DFT results

Q: What does SevenNet-l3i5 (machine-learned potential) give for a 2D sheet of NbW3Te2S2Se4?
A: The enthalpy of mixing from the two-dimensional end members NbW3S4Se4 and NbW3Te4Se4 of the same structure type is 7.775 meV atom⁻¹.

Task: estimate the LDA result for a 2D sheet of NbW3TeS3Se4 (remark: doubtful: it includes the strain energy of another functional's geometry).
Answer: enthalpy of mixing from the two-dimensional end members NbW3S4Se4 and NbW3Te4Se4 of the same structure type 8.329 meV atom⁻¹